DFT results

crystal	theory	result
Mo(NH2)F5 on β-Mo2N(001) with both Mo and N atoms in the terminating layer	rev-vdW-DF2	shortest bond from adsorbate Mo to surface Mo 3.12 Å; shortest bond from adsorbate F to surface Mo 2.03 Å; shortest bond from adsorbate N to surface Mo 2.16 Å; longest Mo-F bond length within the adsorbate 2.13 Å; Mo-N bond length within the adsorbate 2.08 Å; N-H bond length within the adsorbate 1.03 Å
Mo(CCHCHCHCH)(CH2CHCH2)(CO)2 (with cyclic CCHCHCHCH) adsorbed on the Mo(321) slab	rev-vdW-DF2	shortest bond from adsorbate Mo to surface Mo 2.56 Å; shortest bond from adsorbate C to surface Mo 2.16 Å; shortest bond from adsorbate H to surface Mo 2.14 Å; shortest bond from adsorbate O to surface Mo 2.13 Å; C-H bond length within the adsorbate 1.14 Å; longest C-C bond length within the adsorbate 1.51 Å